DFT results

According to DD-PBE0, N on O's site in amorphous In-Ga oxide (In:Ga = 2:1) (at an O site originally bonded to Ga at 1.85 Å, In at 2.17 Å, In at 2.18 Å, Ga at 2.23 Å, Fermi level at the conduction band minimum, against ½N2 and ½O2) (remark: a learned potential made the glass; not checked against measurements, and a related check on crystals missed; a single hole may be bound too weakly; one site in one model) has an E^f (q = 0) of 4.72 eV.
According to optB88-vdW//rev-vdW-DF2, CH2C adsorbed on Cu(111) (remark: the same calculation in rev-vdW-DF2 missed its lab check) has a ΔE_f [CH₄(g)/H₂(g) reference] of 3.32 eV.
At the HSE06 hybrid DFT level, N occupying the oxygen site in amorphous 2:1:1 In-Ga-Zn oxide (site: O, original coordination: 2 Zn (1.99, 2.02 Å) + 2 In (2.15, 2.17 Å), Fermi level: CBM, reference states: ½N₂ and ½O₂) (remark: a learned potential made the glass; not checked against measurements, and a related check on crystals missed; one site in one model) shows an E^f (q = +1) of 6.38 eV and an E^f (q = -1) of 3.97 eV.
At the optB88-vdW//rev-vdW-DF2 level, AlH(acac) adsorbed on Al/Sc-terminated Al3Sc(111) (acac: acetylacetonate) (remark: the same calculation in rev-vdW-DF2 missed its lab check) shows a formation energy relative to Al(s), CH₄(g), H₂O(g) and H₂(g) of 2.29 eV.
According to rev-vdW-DF2, Al(N(CH₃)₂)2Cp/RhAl(110) (Al/Rh termination) (remark: this method missed its lab check; some starts fell apart, so it may be short-lived) has a formation energy referenced to the free CpAl(N(CH₃)₂)2 molecule of -2.91 eV and a formation energy relative to Al(s), CH₄(g), NH₃(g) and H₂(g) of 6.32 eV.
According to HSE06 (relaxed in HSE06), oxygen interstitial defect in amorphous In-Ga-Zn oxide of metal composition In:Ga:Zn = 3:2:1 (site with a peroxide local minimum at q = 0, O–cation distances 2.10 Å (In) and 2.12 Å (In) at one end, 2.18 Å (Zn) and 2.21 Å (In) at the other, E_F = E_VBM + E_g, w.r.t. ½O₂) (remark: a learned potential made the glass; not checked against measurements, and a related check on crystals missed; one site in one model) has an E^f (q = 0) of 0.82 eV and an E^f (q = -2) of -0.89 eV.
According to HISS, N on O's site in amorphous InGaZnO4 (cooled at 270 K/ps) (at an O site originally bonded to Zn at 1.93 Å, In at 2.06 Å, In at 2.13 Å, Fermi level at the conduction band minimum, against ½N2 and ½O2) (remark: a learned potential made the glass; not checked against measurements, and a related check on crystals missed; a single hole may be bound too weakly; one site in one model) has an E^f (q = 0) of 4.72 eV.
According to optB88-vdW//rev-vdW-DF2, EtCp adsorbed on Ru(0001) (remark: the same calculation in rev-vdW-DF2 missed its lab check) has a ΔE_f [CH₄(g)/H₂(g) reference] of 4.66 eV.
At the r2SCAN+rVV10//rev-vdW-DF2 level, cyclo[CH(SiI)CHCHCHCH] on Si-terminated IrSi(011) (axes b < a < c) (remark: the same calculation in rev-vdW-DF2 missed its lab check) shows a formation energy w.r.t. HI(g) + SiH₄(g) + CH₄(g) + H₂(g) of 2.74 eV.
At the optB88-vdW//rev-vdW-DF2 level, SiCl2N(C(CH3)(NCH3))(CH3) adsorbed on Ru/Si-terminated CsCl-type RuSi(110) (remark: the same calculation in rev-vdW-DF2 missed its lab check) shows a formation energy with gas-phase CH₄, NH₃, SiH₄, HCl and H₂ molecules as reference of -0.03 eV.
At the RPBE//rev-vdW-DF2 level, atomic Ru adsorbed on Al-terminated RuAl(100) (remark: the same calculation in rev-vdW-DF2 missed its lab check) shows a formation energy relative to Ru(s) of 1.11 eV.
At the optB88-vdW//rev-vdW-DF2 level, SiBrCl₂ on Si-terminated tetragonal WSi₂(112) (remark: the same calculation in rev-vdW-DF2 missed its lab check; some starts fell apart, so it may be short-lived) shows a formation energy w.r.t. HCl(g) + SiH₄(g) + HBr(g) + H₂(g) of -3.72 eV.
At the HISS level, an O vacancy near the interface of amorphous HfO2 on amorphous In3GaZn2O8 (2.8 Å into the amorphous In3GaZn2O8 from interface 2, at a site bonded to 3 In + 1 Zn, Fermi level at the VBM of amorphous In3GaZn2O8, against O2 molecules) (remark: one site in one model; a lower structure may be missing; not checked against measurements) shows a defect formation energy E_f for q = +2 of -1.23 eV.
According to optB88-vdW//rev-vdW-DF2, SiH₃ on Si-precovered Ir(111) (7.8 Si/nm²) (surface cell area 1.03 nm²) (remark: the same calculation in rev-vdW-DF2 missed its lab check on clean surfaces) has a ΔE_f [SiH₄(g)/H₂(g) reference] of -0.76 eV.
At the optB88-vdW//rev-vdW-DF2 level, CH on I-precovered Rh(111) (6.0 I/nm²) (surface cell area 1.01 nm²) (remark: the same calculation in rev-vdW-DF2 missed its lab check on clean surfaces) shows a ΔE_f [CH₄(g)/H₂(g) reference] of 1.15 eV and a change in adsorption energy relative to the clean surface (positive = weaker binding) of 0.50 eV.
According to r2SCAN meta-GGA, fluorine interstitial defect in amorphous In-Ga-Zn oxide of metal composition In:Ga:Zn = 3:1:1 (fluoride site in the -1 state, F bound to 3 In (2.16, 2.25, 2.49 Å), E_F at the CB edge, vs. ½F₂) (remark: a learned potential made the glass; not checked against measurements; one site in one model) has an E^f (q = -1) of -3.03 eV.